First-principles data

crystal & symmetry & case & functional & remark & result \\
\hline
Gd,Ti-codoped polar orthorhombic (Pca2_1) ZrO2 with Gd on 12.5% and Ti on 6.25% of the cation sites and compensating vacancies on 3.12% of the O sites & - & stress-free, one quasi-random Zr26Gd4Ti2O62 cell, single domain, axis 1 the long one and 3 along the polarization as counted from fluorite & r²SCAN+rVV10 & not checked against measurements; the polar phase is strongly distorted & e33 -0.67 C/m2; e31 -0.56 C/m2; e32 -0.60 C/m2; e15 0.05 C/m2; e24 0.77 C/m2 \\
elemental silicon-I & - & gold interstitial, in its lowest form at each charge & HSE06 & - & change in charged-state formation energy at EF = VBM, q = +1, hydrostatic ΔV/V = -1.5% 172 meV; change in charged-state formation energy at EF = VBM, q = +1, hydrostatic ΔV/V = +1.5% -165 meV; formation energy relative to the unstrained crystal at -2% biaxial strain in the (001) plane, most stable orientation, defect charge +1, Fermi energy at the valence band edge 388 meV; formation energy relative to the unstrained crystal at +2% biaxial strain in the (001) plane, most stable orientation, defect charge +1, Fermi energy at the valence band edge -104 meV; strain-induced shift in formation energy for the lowest-energy defect orientation, uniaxial stress along [110], -1% strain, q = +1, EF = E_VBM 126 meV; strain-induced shift in formation energy for the lowest-energy defect orientation, uniaxial stress along [110], +1% strain, q = +1, EF = E_VBM -38 meV \\
amorphous SiO2 with a methylated surface, used as a model of SiOCH, having 2.8 Si-CH3 and 1.4 OH per square nanometer & - & bis(cyclopentadienyl)ruthenium adsorbed on a full inhibitor layer of (dimethylamino)trimethylsilane (bound by SiMe3(NMe2) + H* → SiC3H9* + C2H7N; 0.7 per nm²), 1.45 nm² cell, gas at 10 Pa & transition-state theory on ωB97M-V//r²SCAN+rVV10 & not checked against measurements; one patch of a glass that a learned potential made; the slab may have a lower form; with estimated vibrations & common logarithm of the fraction of sites occupied by the intact molecule at equilibrium at 250 °C, disregarding reactions -6.6 \\
EtCOOH adsorbed on bare Mo(110) & - & coverage 0.89 per nm², intact & r²SCAN+rVV10 & this method missed its lab check & binding energy to the surface (negative if bound) -2.01 eV \\
scandium trialuminide (Al3Sc) & Pm-3m & Ar bound to the Sc vacancy, Ar next to 12 Al & r2SCAN & - & net Bader charge of argon -0.36 e; Ar Bader volume 17.0 Å^3 \\
In-Ga-O in the amorphous phase (In:Ga at. ratio 1:5) & - & Ga atom (bonded to 5 O; to 6 O without the defect; 2.17 Å from the defect) at an O vacancy (charge +2; the missing O was bonded to 3 Ga; nearest metals Ga at 1.7 Å, Ga at 2.1 Å, Ga at 2.2 Å, Ga at 2.4 Å and Ga at 3.2 Å) & r2SCAN & not checked against measurements; a learned potential made the glass; without the cell's charged background, about 0.2 eV higher per unit of positive charge; with the core hole its sign may differ & initial-state Ga 1s core-level shift (CLS) from the mean Ga binding energy in the defect-free film -0.24 eV; Ga 1s binding energy shift in the initial-state approximation, relative to the same atom without the defect 0.16 eV \\
the reaction Co(iPr-amd)2* → Co(iPr-amd)* + iPr-amd* on Al/Co-terminated CoAl(110) & - & iPr-amd: N,N'-diisopropylacetamidinate & harmonic transition-state theory on rev-vdW-DF2 & this method missed its lab check on barriers; the saddle has no imaginary mode on a rigid slab; the program warned about an electronic state; DFT didn't follow the whole path & common logarithm of the reaction probability per molecule striking the surface from the gas at 300 °C 0.0 \\
an adlayer of SiH3 on Co(0001) & - & 0.85 nm² cell & RPBE//rev-vdW-DF2 & not checked against measurements & ΔEf per adsorbate at 1.2 nm^-2 vs. SiH4(g) and H2(g), mean -0.95 eV; ΔEf per adsorbate at 2.4 nm^-2 vs. SiH4(g) and H2(g), mean -0.78 eV \\